orthorhombic CrFe2Ni6 [Fmmm] | r²SCAN | C11: 249 GPa | C12: 146 GPa | C13: 162 GPa | C22: 254 GPa | C23: 154 GPa | C33: 284 GPa
hexagonal YNb3S6 [P63/mcm] | r2SCAN shifted to the HSE06 gap | real part of the refractive index at 589 nm with the electric field perpendicular to c: 5.00 | n (E ∥ c, λ = 589 nm): 3.36